- TaYN₂ (space group Pnma, orthorhombic), neutral vacant Y site, Y-rich limit: r²SCAN formation energy 4.11 eV
- FeCu₂GeS₄ (space group I-42m, tetragonal), neutral vacant S site, S-rich limit: r²SCAN formation energy 2.58 eV
- quartz-type BPO₄, neutral vacant O site, Wyckoff position 6c at (0.12, 0.72, 0.78), O-rich limit: r²SCAN formation energy 5.07 eV
- Heusler AlZrCu₂ (space group Fm-3m, cubic), neutral vacant Cu site, Cu-rich limit: r²SCAN formation energy 0.48 eV
- In₄Ba₅Te₄S₇ (space group Imm2, orthorhombic), neutral vacant Te site, 4d position, fractional coordinates 0, 0.09, 0.65, Te-rich chemical potential: r²SCAN+rVV10 formation energy 2.17 eV
- UTl₃Sb₃S₈ (space group R-3m, rhombohedral), neutral vacant S site, Wyckoff position 6c at (0, 0, 0.26), S-rich limit: r²SCAN+rVV10 (remark: Another defect let the crystal relax to a form that is 4 meV per atom lower, so the crystal is unstable at 0 K) formation energy 1.38 eV
- BaTiSi3O9 (space group P-6c2), neutral Si vacancy, Si-rich: r²SCAN formation energy 12.65 eV
- pyroxmangite (MnSiO₃), neutral vacant Mn site, Wyckoff 2i, x = 0.04, y = 0.07, z = 0.1, manganese-rich growth: r²SCAN+U formation energy 4.13 eV
- NiHfSi (space group Pnma, orthorhombic), neutral vacant Hf site, Hf-rich limit: r²SCAN formation energy 4.20 eV
- Cu₂GeTe₃ (space group Imm2, orthorhombic), neutral vacant Cu site, Cu-rich limit: r²SCAN+rVV10 formation energy 0.22 eV
- CuAu-ordered GaSb₀.₅As₀.₅ (space group P-4m2, tetragonal), neutral vacant Ga site, Ga-rich limit: r²SCAN+rVV10 formation energy 2.40 eV
- Cu₈BaP₄ (space group I4/m, tetragonal), neutral vacant Ba site, Ba-rich limit: r²SCAN formation energy 3.77 eV
- Ir₃Y₂Ge₅ (space group Ibam, orthorhombic), neutral vacant Y site, Y-rich limit: r²SCAN formation energy 4.21 eV
- In₂Ba₄Te₂S₅ (space group P4/mbm, tetragonal), neutral vacant S site, Wyckoff site 8k, x = 0.34, y = 0.84, z = 0.2, sulfur-rich growth: r²SCAN+rVV10 formation energy 2.59 eV
- HgCs₂F₄ (space group I4/mmm, tetragonal), neutral vacant Hg site, Hg-rich limit: r²SCAN formation energy 4.11 eV
- FeB-type NiY, neutral vacant Ni site, Ni-rich limit: r²SCAN formation energy 1.11 eV